Computed values

alpha-Al2O3 (R-3c), Ge on Al's site next to Si on Al's site; DFT-HSE06; E_bind (isolated defects minus complex) for Fermi energy at the valence band edge -0.42 eV; E_bind (isolated defects minus complex) for Fermi energy at mid-gap -0.42 eV; E_bind (isolated defects minus complex) for neutral defects 2.96 eV